Computed values

## rhombohedral LaAlO$_3$ (space group R$\bar{3}$c, no. 167), Li replacing Al
r2SCAN results
QTAIM charge of the Li atom with the defect in the 0 charge state: 0.88 e
QTAIM charge of the Li atom with the defect in the -2 charge state: 0.89 e